Simulation summary

trigonal Hf1 O1 Zr1 [P3m1, trigonal] was studied in r2SCAN (remark: without LO-TO splitting), where its top optical phonon equals 413 cm-1.

orthorhombic Ta3 W1 [Cmcm, orthorhombic] was studied in r2SCAN, where its phonon-limited resistivity at 300 K equals 13.2 μΩ cm.

Within r2SCAN, ScN [R3m] is found to have a density of 3.404 g/cm³, a mean distance to the nearest neighbour of 2.098 Å, a lattice constant a of 3.480 Å, a lattice constant c of 41.13 Å and a mean distance from the Sc site to its 4 nearest neighbours of 2.107 Å. In experiments on ScN (phase not stated), the density is 4.21 g/cm³ (theoretical density, cubic).

monoclinic Al1 La1 Se2 [Pm, monoclinic] was studied in PET-OMat-S+D3(BJ) (machine-learned potential), where its volume equals 23.9 Å³/atom.

Within HSE06, tetragonal Mo2 Nb2 Rh1 Ta1 [I4mm, tetragonal] is found to have a density of states within about 0.4 eV of the Fermi level of 0.470 states/eV per atom.

monoclinic Hf1 K2 Se1 Sn1 Te3 [Pm, monoclinic] was studied in LDA (remark: doubtful: it includes the strain energy of another functional's geometry), where its energy of mixing from K2SnHfSe4 and K2SnHfTe4 in the P2/m structure equals 8.651 meV/atom.

stannite CCdTS [I-42m, tetragonal] was studied in BEEF-vdW, where its lowest optical phonon at the zone centre (negative if imaginary) equals 56.72 cm⁻¹.

tetragonal Au1 Ta2 Zr2 [I4/mmm, tetragonal] was studied in r2SCAN+D3(BJ)-ATM, where its energy of formation equals -0.23 eV/atom.

rhombohedral F7 Na3 Ti1 [R3m, rhombohedral] was studied in r2SCAN, where its energy of formation equals -3.30 eV/atom.

Zr2CoNi [P21/m] (+1% biaxial strain in the (001) plane) was studied in optB88-vdW, where its density of states within about 0.2 eV of the Fermi level equals 0.841 states/eV per atom.

Within rev-vdW-DF2, trigonal S3 Se1 Sn1 Ta1 [P3m1, trigonal] is found to have a density of states within about 0.2 eV of the Fermi level of 0.372 states/eV per atom.

tetragonal Bi3 Ga2 In1 [I-4m2, tetragonal] was studied in r2SCAN, where its theoretical band gap equals 0.00 eV.